Computed values

Crystal  Space group  Method  Magnetocrystalline anisotropy field from self-consistent r2SCAN calculations [T]  Self-consistent magnetic hardness factor κ at the r2SCAN level  Theoretical maximum BH product from self-consistent r2SCAN calculations [kJ/m³]  r2SCAN saturation magnetization μ_0M_s [T]
Ce1 Co4 Ga1  P-6m2  r2SCAN meta-GGA  -4.7  0.00  0  0.61